Calculated properties

ZrMoS4 (zirconium molybdenum sulfide) (P-6m2), uniaxial [11-20] strain of -0.75% | GFN1-xTB (tight binding) | calculated band gap 0.4 eV
hexagonal FeTe, +1% [0001] uniaxial strain, lateral dimensions fixed | DFT-LDA | calculated band gap 0.0 eV